Q: What does DFT-r2SCAN give for Mn2Nb8O7 (space group I4/mmm, tetragonal)?
A: The volume is 12.4 Å³/atom.

Task: estimate the DFT-r2SCAN result for Ca2SnPF3 (space group P-3m1, trigonal).
Answer: calculated band gap 0.52 eV

Q: What does DFT-r2SCAN give for Nb4Si (space group C2/m)?
A: The energy of formation is -0.33 eV/atom.

Task: estimate the r²SCAN+rVV10 result for Zn11Sn3Ge4Sb2Te10 (space group P3m1, trigonal).
Answer: density 5.65 g/cm³, energy above competing phases 27 meV/atom, cohesive energy 2.85 eV/atom and states at Fermi level 0.08 per eV per atom

Q: What does r²SCAN+rVV10 give for the (11-20) surface of Na6Cd2O2(O2)3 (space group R3m) (remark: perhaps lowered by a distortion)?
A: The surface energy is 0.91 J/m2.

Q: What does r²SCAN+rVV10 give for Pb3YbSn2S8 (space group P1, triclinic)?
A: The shear modulus is 16 GPa and the Young's modulus is 41 GPa.

Q: What does r²SCAN+U give for TlRuO4 (space group P21/c, monoclinic)?
A: The largest atomic moment is 1.48 μB, the magnetisation is 0.00 T and the lead of parallel spins over the best other order is -102 meV per magnetic atom.

Q: What does r²SCAN+rVV10 give for NbSbSe4 (space group P2/m, monoclinic)?
A: The net moment is 0.00 μB/atom.